DFT results

Task: estimate the optB88-vdW//r2SCAN+rVV10 result for an inhibitor layer of butanethiol (bound by BuSH → C4H9S* + ½ H2) on W(110), with half a layer of O in threefold hollows (2×1) (1.70 nm² cell) (remark: r2SCAN+rVV10 missed its lab check on layers' densities and losses).
Answer: full-layer coverage, until sites run out or further molecules gain over 1.3 eV less than the first 5.3 molecules per nm²

Task: estimate the r2SCAN+rVV10 result for the reaction O-H* + CoCp(CO)2 → O-Co(CO)2* + CpH (CoCp(CO)2 = dicarbonyl(cyclopentadienyl)cobalt) at a full inhibitor layer of acetic acid (bound by AcOH + OH* → C2H3O2* + H2O; 0.7 per nm²) on methylated amorphous SiO2 (a model of SiOCH), with 2.8 Si-CH3 and 1.4 OH per nm² (1.45 nm² cell) (remark: not checked against measurements; one patch of a glass that a learned potential made; the slab may have a lower form).
Answer: transition-state level, with the zero of energy at the separated reactants 1.88 eV, energy barrier with respect to the adsorbed state 2.61 eV, ΔETS, inhibited minus uninhibited surface, each at its best site 0.76 eV, ΔE_rxn (separated reactants → adsorbed products) 1.07 eV and ΔEr for non-interacting reactants going to non-interacting products 2.20 eV

Task: estimate the r2SCAN+rVV10 result for the reaction Hf(NMe2)4 → Hf(NMe2)3* + NMe2* (Hf(NMe2)4 = tetrakis(dimethylamido)hafnium) at a full inhibitor layer of diethyl disulfide (bound by Et2S2 → 2 C2H5S*; 2.5 per nm²), less one molecule per cell, on Ru (0001), bare (lateral cell area: 1.57 nm²).
Answer: length of the reacting Hf–N bond in the transition-state structure 2.71 Å, length of the reacting Hf–Ru bond in the transition-state structure 3.16 Å and length of the reacting N–Ru bond in the transition-state structure 2.49 Å

Q: What does HSE06-D3(BJ)//r2SCAN+rVV10 give for MoO2Cl2 adsorbed on a full inhibitor layer of (dimethylamino)trimethylsilane (bound by SiMe3(NMe2) + H* → SiC3H9* + C2H7N; 3.1 per nm²), less one molecule per cell, on hydroxylated monoclinic HfO2(-111), with 2.3 terminal OH and 2.3 bridging OH per nm² (1.31 nm² cell) (remark: not checked against measurements; the reference layer relaxed to a lower form)?
A: The adsorption energy for molecular (undissociated) adsorption, negative if favorable is -2.15 eV.

Task: estimate the transition-state theory on optB88-vdW//r2SCAN+rVV10 result for the reaction Ru(chd)(CO)3 → Ru(chd)(CO)2* + CO* (Ru(chd)(CO)3 = tricarbonyl(1,3-cyclohexadiene)ruthenium) at a full inhibitor layer of ethanol (bound by EtOH → C2H5O* + ½ H2; 6.7 per nm²), less one molecule per cell, on bare TiN(100) (1.78 nm² cell, gas at 10 Pa) (remark: not checked against measurements; an unconfirmed saddle; the product can fall back, so it assumes a further step that takes 1 s; with estimated vibrations).
Answer: log₁₀ of the net reaction rate per surface site (s⁻¹) at 150 °C, side reactions ignored -22.4, log₁₀ of the net reaction rate per surface site (s⁻¹) at 250 °C, side reactions ignored -21.1 and log₁₀ of the net reaction rate per surface site (s⁻¹) at 350 °C, side reactions ignored -20.1

Q: What does rev-vdW-DF2//r2SCAN+rVV10 give for the reaction Co(CO)3(NO) → Co(CO)2(NO)* + CO* at a full inhibitor layer of aniline (bound by aniline → C6H6N* + ½ H2; 5.4 per nm²) on Cu (111), bare (lateral cell area: 1.48 nm²) (remark: not checked against measurements; a surface atom is drawn up, over an unknown barrier; an unconfirmed saddle)?
A: The transition-state level, with the zero of energy at the separated reactants is 2.07 eV, the energy barrier with respect to the adsorbed state is 2.32 eV and the ΔETS, inhibited minus uninhibited surface, each at its best site is 2.49 eV.

Task: estimate the optB88-vdW//r2SCAN+rVV10 result for the reaction [C4H9S]* + Ru(tmm)(CO)3 → [C4H9S]Ru(tmm)(CO)2* + CO (Ru(tmm)(CO)3 = tricarbonyl(trimethylenemethane)ruthenium) at a full inhibitor layer of butanethiol (bound by BuSH → C4H9S* + ½ H2; 5.0 per nm²) on Mo(110)-(2×1)-O (0.5 ML, threefold hollow sites) (lateral cell area: 1.82 nm²) (remark: not checked against measurements; from a constrained structure, not a true saddle).
Answer: transition-state level, with the zero of energy at the separated reactants 2.44 eV and energy barrier with respect to the adsorbed state 3.18 eV